Calculated properties

Task: estimate the DFT (r2SCAN) result for a sheet of Zr2SSe3.
Answer: mean distance to the nearest neighbour 2.635 Å, height between the outermost atoms 3.359 Å, lattice constant a 3.677 Å, lattice constant b 6.365 Å and mean distance from the Zr site to its 6 nearest neighbours 2.687 Å

Q: What does DFT-PBE give for an atomically thin sheet of ordered W0.5Mo0.5SSe (biaxially strained in plane by +2.25%)?
A: The mean distance to the nearest neighbour is 2.474 Å, the height between the outermost atoms is 3.325 Å, the shortest distance from S to its first shell of neighbours is 2.434 Å and the longest distance from S to its first shell of neighbours is 2.438 Å.

Task: estimate the DFT (r2SCAN) result for Nb3AsP2 (C2, no. 5) (+1.6% (001) biaxial strain, out-of-plane dimension fixed).
Answer: mean distance to the nearest neighbour 2.563 Å, shortest distance from P to its first shell of neighbours 2.546 Å and longest distance from P to its first shell of neighbours 2.623 Å

Task: estimate the rev-vdW-DF2 result for PdSeS (Pca21, no. 29) (+1.6% (001) biaxial strain, out-of-plane dimension fixed).
Answer: mean distance to the nearest neighbour 2.311 Å, shortest distance from Se to its first shell of neighbours 2.279 Å and longest distance from Se to its first shell of neighbours 2.494 Å

Task: estimate the DFT-PBEsol result for CrVBi2 (P-3m1) (+1.6% biaxial strain in the (0001) plane, other dimensions held).
Answer: mean distance to the nearest neighbour 2.821 Å, shortest distance from Bi to its first shell of neighbours 2.816 Å and longest distance from Bi to its first shell of neighbours 2.838 Å

Task: estimate the DFT-PBEsol result for ordered InAs0.8Sb0.2 (I-4m2, no. 119) (+0.75% shear deformation between [100] and [001]).
Answer: mean distance to the nearest neighbour 2.659 Å, shortest distance from Sb to its first shell of neighbours 2.773 Å and longest distance from Sb to its first shell of neighbours 2.780 Å

Task: estimate the rVV10 result for CdZnO2 (P4mm) (on the lattice of CdSnO2).
Answer: mean distance to the nearest neighbour 2.145 Å and mean distance from the Zn site to its 4 nearest neighbours 2.096 Å

Q: What does DFT-PBE give for Sc5AlN6 (P31m) (on the lattice of AlGa5N6)?
A: The mean distance to the nearest neighbour is 1.911 Å and the mean distance from the Sc site to its 4 nearest neighbours is 1.990 Å.

Task: estimate the DFT-PBEsol result for Ti4AlC2Sn (P-6m2, no. 187) (+6.75% shear deformation between [11-20] and [0001]).
Answer: mean distance to the nearest neighbour 2.265 Å, shortest distance from Sn to its first shell of neighbours 2.842 Å and longest distance from Sn to its first shell of neighbours 3.092 Å

Q: What does DFT-PBE give for an atomically thin sheet of TiSeTe?
A: The mean distance to the nearest neighbour is 2.658 Å, the height between the outermost atoms is 3.608 Å, the lattice constant a is 3.607 Å, the lattice constant b is 6.263 Å and the mean distance from the Ti site to its 6 nearest neighbours is 2.697 Å.

Task: estimate the DFT (LDA) result for an atomically thin sheet of FePS4.
Answer: mean distance to the nearest neighbour 2.194 Å, height between the outermost atoms 2.603 Å, lattice constant a 6.175 Å, lattice constant b 11.30 Å and mean distance from the Fe site to its 6 nearest neighbours 2.217 Å

Task: estimate the r²SCAN+D3(BJ) result for TiSnS4 (P-6m2, no. 187) (same cell size and shape as WSnS4).
Answer: mean distance to the nearest neighbour 2.491 Å and mean distance from the Ti site to its 6 nearest neighbours 2.446 Å

Q: What does DFT-PBE give for kesterite Cu2HgSnSe4 (+2% (001) biaxial strain, out-of-plane dimension fixed)?
A: The mean distance to the nearest neighbour is 2.528 Å, the shortest distance from Cu to its first shell of neighbours is 2.463 Å and the longest distance from Cu to its first shell of neighbours is 2.492 Å.

Q: What does PBE+D3(BJ) give for NbTi2MoS8 (P-6m2, no. 187) (same cell size and shape as NbW2MoS8)?
A: The mean distance to the nearest neighbour is 2.410 Å and the mean distance from the Ti site to its 6 nearest neighbours is 2.396 Å.

Task: estimate the DFT-PBEsol result for Hf4AgZnAl6 (C2/m, no. 12) (+1.5% shear deformation between [010] and [100]).
Answer: mean distance to the nearest neighbour 2.739 Å, shortest distance from Hf to its first shell of neighbours 3.032 Å and longest distance from Hf to its first shell of neighbours 3.294 Å

Task: estimate the r²SCAN+D3(BJ) result for SbGaSe2Te (C2/m) (+3% biaxial strain in the (100) plane, other dimensions held).
Answer: mean distance to the nearest neighbour 2.712 Å, shortest distance from Se to its first shell of neighbours 2.565 Å and longest distance from Se to its first shell of neighbours 2.861 Å

Task: estimate the DFT (r2SCAN) result for Nb2V2CN3 (Imm2, no. 44) ([001] axis strained by +3%, remaining dimensions unchanged).
Answer: mean distance to the nearest neighbour 2.138 Å, shortest distance from Nb to its first shell of neighbours 2.151 Å and longest distance from Nb to its first shell of neighbours 2.244 Å

Task: estimate the DFT-PBEsol result for ordered PbHf0.5Ti0.5O3 (P4/mmm, no. 123) (same cell size and shape as Pb2HfZrO6).
Answer: mean distance to the nearest neighbour 2.188 Å and mean distance from the Ti site to its 6 nearest neighbours 2.031 Å

Q: What does PBE+D3(BJ) give for ordered MoS1.5Se0.5 (P-3m1, no. 164) (+4.5% shear deformation between [1-100] and [11-20])?
A: The mean distance to the nearest neighbour is 2.405 Å, the shortest distance from Mo to its first shell of neighbours is 2.382 Å and the longest distance from Mo to its first shell of neighbours is 2.532 Å.

Q: What does DFT-PBE give for YSc2In2N5 (R3m) (+3% biaxial strain in the (0001) plane, other dimensions held)?
A: The mean distance to the nearest neighbour is 2.360 Å, the shortest distance from Sc to its first shell of neighbours is 2.314 Å and the longest distance from Sc to its first shell of neighbours is 2.382 Å.

Q: What does DFT-PBE give for ordered Zr0.5Hf0.5Si (Pmmm, no. 47) (same cell size and shape as ZrTiSi2)?
A: The mean distance to the nearest neighbour is 2.714 Å and the mean distance from the Hf site to its 12 nearest neighbours is 2.861 Å.

Task: estimate the DFT-PBEsol result for In3NPAs (Imm2) (+6.75% shear strain between [010] and [001]).
Answer: mean distance to the nearest neighbour 2.392 Å, shortest distance from As to its first shell of neighbours 2.561 Å and longest distance from As to its first shell of neighbours 2.608 Å

Q: What does DFT-PBE give for Ag3PO4 (C2/c, no. 15) (+2% (010) biaxial strain, out-of-plane dimension fixed)?
A: The mean distance to the nearest neighbour is 1.829 Å, the shortest distance from P to its first shell of neighbours is 1.560 Å and the longest distance from P to its first shell of neighbours is 1.581 Å.

Task: estimate the DFT-PBE result for an atomically thin sheet of MoTe2.
Answer: mean distance to the nearest neighbour 2.730 Å, height between the outermost atoms 3.613 Å, lattice constant a 3.545 Å and mean distance from the Te site to its 3 nearest neighbours 2.730 Å